First-principles data

HSE predicts that V4Au2CN [P-3m1] has a volume of 12.1 Å³/atom.

DFT-LDA gives TiSnTe2Se2 [C2] a volume of 30.1 Å³/atom.